{"formula": "příbramite (copper antimony diselenide)", "case": "(010) biaxial strain, ε = -1%", "xc": "PW91", "E(ε) − E(0) [meV atom⁻¹]": 1.158, "mean in-plane stress (negative in compression) [GPa]": -0.762}
{"formula": "InGaAl₂AsP₂Sb", "sg": "No. 6", "case": "shear strain of +1.5% between the [001] and [010] directions", "xc": "WC", "E(ε) − E(0) [meV atom⁻¹]": 0.480, "τ_shear [GPa]": 0.416}
{"formula": "Pt₃SeS₅", "case": "two-dimensional (2D) nanosheet, +0.75% in-plane biaxial strain", "xc": "PBE", "E(ε) − E(0) [meV atom⁻¹]": 1.275, "average in-plane stress σ_2D (+ tensile, − compressive) [N/m]": 0.787}
{"formula": "TlO₄Cl", "sg": "No. 216", "case": "(110) plane strained biaxially by +2.25%, remaining dimensions unchanged", "xc": "LDA", "E(ε) − E(0) [meV atom⁻¹]": 3.016, "mean in-plane stress (negative in compression) [GPa]": 1.184}
{"formula": "Sn₄SSe₂Te", "sg": "No. 25", "case": "(001) plane strained biaxially by +2%, remaining dimensions unchanged", "xc": "PET-MAD-S 1.6 (machine-learned potential)", "E(ε) − E(0) [meV atom⁻¹]": 10.56, "mean in-plane stress (negative in compression) [GPa]": 1.983}
{"formula": "ordered Mg₀.₇₅Zn₀.₂₅O", "sg": "No. 215", "case": "(001) plane strained biaxially by -1.5%, remaining dimensions unchanged", "xc": "rigid-ion Morse (force field)", "E(ε) − E(0) [meV atom⁻¹]": 4.643, "mean in-plane stress (negative in compression) [GPa]": -4.273}
{"formula": "sodium hexafluoroscandate", "sg": "No. 14", "case": "(001) biaxial strain, ε = +2%", "xc": "PET-OMat-S (machine-learned potential)", "E(ε) − E(0) [meV atom⁻¹]": 2.728, "mean in-plane stress (negative in compression) [GPa]": 1.540}
{"formula": "HfZrCSe", "sg": "No. 160", "case": "(0001) biaxial strain, ε = +1.2%", "xc": "PBE", "remark": "doubtful: it includes the strain energy of another functional's geometry", "E(ε) − E(0) [meV atom⁻¹]": -4.106}
{"formula": "ordered Ge₀.₄Si₀.₆C", "sg": "No. 156", "case": "(0001) biaxial strain, ε = +3%", "xc": "PET-OMat-S (machine-learned potential)", "E(ε) − E(0) [meV atom⁻¹]": 29.95, "mean in-plane stress (negative in compression) [GPa]": 13.39}
{"formula": "SnGeSi₂O₈", "sg": "No. 5", "case": "(010) biaxial strain, ε = -2%", "xc": "MACE-MPA-0 (machine-learned potential)", "E(ε) − E(0) [meV atom⁻¹]": 1.778, "mean in-plane stress (negative in compression) [GPa]": -0.839}
{"formula": "Sb", "case": "sheet, -1% biaxial strain in its plane", "xc": "MS2", "E(ε) − E(0) [meV atom⁻¹]": 2.381, "average in-plane stress σ_2D (+ tensile, − compressive) [N/m]": -0.769}
{"formula": "rhombohedral indium oxide", "case": "(0001) biaxial strain, ε = +1%", "xc": "PET-OMat-S (machine-learned potential)", "E(ε) − E(0) [meV atom⁻¹]": 2.332, "mean in-plane stress (negative in compression) [GPa]": 2.776}
{"formula": "SnPbSi4Ge6", "sg": "Pm", "case": "-4.5% biaxial strain in the (010) plane, other dimensions held", "xc": "PET-OMat-S (machine-learned potential)", "E(ε) − E(0) [meV atom⁻¹]": 50.00, "mean in-plane stress (negative in compression) [GPa]": -7.809}
{"formula": "CdMg3Sn2O8", "sg": "Imm2", "case": "+0.75% shear strain between [010] and [100]", "xc": "PET-OMat-S (machine-learned potential)", "E(ε) − E(0) [meV atom⁻¹]": 0.090, "τ_shear [GPa]": 0.299}
{"formula": "TaSi₃C₄", "sg": "No. 156", "case": "+0.8% strain applied along the [112̄0] axis", "xc": "PET-OMat-S (machine-learned potential)", "E(ε) − E(0) [meV atom⁻¹]": 0.850, "uniaxial normal stress (compression negative) [GPa]": 2.989}
{"formula": "WMoS₂Te₂", "case": "two-dimensional (2D) nanosheet, +1.2% in-plane biaxial strain", "xc": "Stillinger-Weber (force field)", "E(ε) − E(0) [meV atom⁻¹]": 3.208, "average in-plane stress σ_2D (+ tensile, − compressive) [N/m]": 1.276}
{"formula": "Ti₄C₃N", "sg": "No. 221", "case": "+3% strain applied along the [001] axis", "xc": "PET-MAD-S 1.6 (machine-learned potential)", "E(ε) − E(0) [meV atom⁻¹]": 12.28, "uniaxial normal stress (compression negative) [GPa]": 12.45}
{"formula": "AgAl", "sg": "No. 187", "case": "(0001) biaxial strain, ε = -2%", "xc": "SevenNet-0 (machine-learned potential)", "E(ε) − E(0) [meV atom⁻¹]": 4.152, "mean in-plane stress (negative in compression) [GPa]": -2.008}
{"formula": "Mg₂PbSn₂S₅", "sg": "No. 139", "case": "(001) biaxial strain, ε = -1%", "xc": "PBE", "E(ε) − E(0) [meV atom⁻¹]": 1.871, "mean in-plane stress (negative in compression) [GPa]": -1.229}
{"formula": "demicheleite-(Br) (bismuth sulfobromide)", "sg": "No. 62", "case": "+0.75% strain applied along the [010] axis", "xc": "PET-OMat-S+D3(BJ) (machine-learned potential)", "E(ε) − E(0) [meV atom⁻¹]": 0.233, "uniaxial normal stress (compression negative) [GPa]": 0.354}
{"formula": "ZrMoCN", "sg": "No. 156", "case": "shear strain of +1.12% between the [112̄0] and [11̄00] directions", "xc": "SevenNet-l3i5 (machine-learned potential)", "E(ε) − E(0) [meV atom⁻¹]": 0.394, "τ_shear [GPa]": 0.950}
{"formula": "In₆WO₁₂", "sg": "No. 148", "case": "(0001) plane strained biaxially by +4.5%, remaining dimensions unchanged", "xc": "PBEsol", "remark": "doubtful", "E(ε) − E(0) [meV atom⁻¹]": 48.03}
{"formula": "erbium disilicide", "sg": "No. 191", "case": "+2% [0001] uniaxial strain, lateral dimensions fixed", "xc": "MACE-MPA-0 (machine-learned potential)", "E(ε) − E(0) [meV atom⁻¹]": 3.182, "uniaxial normal stress (compression negative) [GPa]": 2.686}
{"formula": "BiSbTe3", "case": "sheet, +3% biaxial strain in its plane", "xc": "r2SCAN", "E(ε) − E(0) [meV atom⁻¹]": 13.55, "average in-plane stress σ_2D (+ tensile, − compressive) [N/m]": 2.091}
{"formula": "ZrNbN2", "sg": "P4/mmm", "case": "-4.5% biaxial strain in the (001) plane, other dimensions held", "xc": "PET-OMat-S (machine-learned potential)", "E(ε) − E(0) [meV atom⁻¹]": 114.1, "mean in-plane stress (negative in compression) [GPa]": -40.44}
{"formula": "La₂Au₄CdGe", "sg": "No. 166", "case": "(101̄0) biaxial strain, ε = +1.6%", "xc": "PET-OMat-S (machine-learned potential)", "E(ε) − E(0) [meV atom⁻¹]": 2.369, "mean in-plane stress (negative in compression) [GPa]": 1.006}
{"formula": "K₂As₂SnS₆", "sg": "No. 147", "case": "+0.75% strain applied along the [112̄0] axis", "xc": "PET-OMat-S (machine-learned potential)", "E(ε) − E(0) [meV atom⁻¹]": 0.248, "uniaxial normal stress (compression negative) [GPa]": 0.400}
{"formula": "orthorhombic lanthanum dititanate", "sg": "No. 36", "case": "(001) plane strained biaxially by -2.25%, remaining dimensions unchanged", "xc": "PET-OMat-S (machine-learned potential)", "E(ε) − E(0) [meV atom⁻¹]": 14.63, "mean in-plane stress (negative in compression) [GPa]": -8.507}
{"formula": "ordered Ge₀.₇₅Si₀.₂₅", "sg": "No. 12", "case": "+2% strain applied along the [001] axis", "xc": "MACE-MPA-0 (machine-learned potential)", "E(ε) − E(0) [meV atom⁻¹]": 3.194, "uniaxial normal stress (compression negative) [GPa]": 2.261}
{"formula": "zirconium nitride bromide", "case": "two-dimensional (2D) nanosheet, -2% in-plane biaxial strain", "xc": "LDA", "E(ε) − E(0) [meV atom⁻¹]": 11.25, "average in-plane stress σ_2D (+ tensile, − compressive) [N/m]": -3.736}
{"formula": "Ru₅Ir", "sg": "No. 187", "case": "+2.4% [11̄00] uniaxial strain, lateral dimensions fixed", "xc": "MACE-MPA-0 (machine-learned potential)", "E(ε) − E(0) [meV atom⁻¹]": 16.22, "uniaxial normal stress (compression negative) [GPa]": 14.93}
{"formula": "In2SeS", "sg": "P-6m2", "case": "-1.5% uniaxial strain along [11-20]", "xc": "PBE+D3(BJ)", "E(ε) − E(0) [meV atom⁻¹]": 1.209, "uniaxial normal stress (compression negative) [GPa]": -0.917}